DFT results

| Formula | Symmetry | System | Functional | Remark | Result |
|---|---|---|---|---|---|
| Sn<sub>4</sub>Se<sub>5</sub>S<sub>3</sub> | Cm, monoclinic | under biaxial strain of +2% in the (010) plane | DFT (r2SCAN) | - | mean electron mass 0.34 electron masses |
| sodium palladium arsenide Na<sub>2</sub>PdAs<sub>2</sub> | Cmcm, orthorhombic | - | PET-OMat-S (machine-learned potential) | without LO-TO splitting | top optical phonon 276 cm⁻¹ |
| CuAu-ordered Ga<sub>2</sub>SbAs | - | - | PET-MAD-S 1.6 (machine-learned potential) | - | lowest optical phonon at the zone centre (negative if imaginary) 72.35 cm⁻¹ |
| Cd<sub>5</sub>S<sub>3</sub>Se<sub>2</sub> | R3m, rhombohedral | under biaxial strain of +2% in the (0001) plane | DFT (PBEsol) | - | mean electron mass 0.08 electron masses |
| cesium lead iodide CsPbI<sub>3</sub> | Pm-3m, cubic | lattice fixed to that of CsPbBr<sub>3</sub> | DFT (PBE) | doubtful | computed band gap 0.72 eV |
| CoPtAl<sub>5</sub> intermetallic | Cm, monoclinic | - | DFT (r2SCAN) | - | computed band gap 0.00 eV |
| Gd<sub>2</sub>CoGa<sub>4</sub>Al<sub>4</sub> intermetallic | P4/mmm, tetragonal | - | MACE-MPA-0 (machine-learned potential) | - | energy of formation -0.44 eV per atom |
| Ga<sub>3</sub>PAs<sub>2</sub> | Cc, monoclinic | under biaxial strain of +2.25% in the (010) plane | DFT (PBEsol) | - | computed smallest direct gap 0.454 eV |